DFT results

compound, symmetry, functional, refractive index at 589 nm (across c), refractive index at 589 nm (along c)
sodium trihydroxozincate, No. 106, r²SCAN shifted to the HSE06 gap, 1.59, 1.58